Calculations on cubic MgPd(111) grown on trigonal InSiTe3(0001) with r2SCAN+rVV10 yield a smallest cross-interface atomic separation of 2.39 Å and an interface dipole potential of -0.302 eV.
With r2SCAN+rVV10, we obtain for orthorhombic AlO2H(100) grown on cubic Si(100), lattice match 2 a smallest cross-interface atomic separation of 1.87 Å and an interface dipole potential of -1.50 eV.
Calculations on orthorhombic Mo2C(111) grown on orthorhombic Si2N2O(110), lattice match 2 with r2SCAN+rVV10 yield a smallest cross-interface atomic separation of 1.91 Å and an interface dipole potential of -0.765 eV.
Calculations on fcc Au(110) grown on cubic Ag2O(110), lattice match 2 with r2SCAN+rVV10 yield a smallest cross-interface atomic separation of 2.58 Å and an interface dipole potential of 0.318 eV.
With r2SCAN+rVV10, we obtain for rhombohedral La4Ti3O12(10-14) grown on rhombohedral LaAlO3(01-12), lattice match 3 a smallest cross-interface atomic separation of 2.03 Å.
With r2SCAN+rVV10, we obtain for face-centered cubic Ag(100) grown on cubic SrF2(111), lattice match 2 a smallest cross-interface atomic separation of 2.52 Å and an interface dipole potential of 0.751 eV.
Calculations on P63/mmc Zn(0001) on P63/mmc BN(0001) with r2SCAN+rVV10 yield a smallest cross-interface atomic separation of 3.44 Å and an interface dipole potential of 0.501 eV.
With r2SCAN+rVV10, we obtain for Fm-3m Ag(111) on Pnma Sr2Si(100) a smallest cross-interface atomic separation of 2.57 Å and an interface dipole potential of 2.33 eV.